Calculated properties

Compound & Symmetry & Case & Functional & Calculated smallest direct gap [eV] \\
\hline
CsGeI2Br & Pmmm & +0.8% biaxial strain in the (001) plane & LDA (VWN) & 1.693 \\